trigonal PdLi$_2$K$_3$F$_9$ in #164 by r2SCAN shifted to the HSE06 gap → n$_{⊥c}$ (λ = 589 nm) 1.60, refractive index for 589 nm light polarised parallel to the c-axis 1.63
monoclinic TiC$_2$O$_6$ in #14 by r²SCAN → incompressibility 37 GPa